WMo3Se6Te2 (P3m1), neutral W-on-Se antisite (site 2 of 6), 36-atom cell by vdW-DF-cx (remark: doubtful: the moment doesn't fit the electron count, so bands are partly filled on this k-mesh) → total spin moment per cell 1.25 Bohr magnetons, largest local spin magnetic moment μ_spin 0.639 Bohr magnetons
orthorhombic Mo1 Se6 Te2 W3 (No. 25), antimony-for-tellurium substitution (Sb_Te), 1 in 4 by HSE06 hybrid DFT (remark: doubtful) → total spin moment per cell 0.000 Bohr magnetons, largest local spin magnetic moment μ_spin 0.000 Bohr magnetons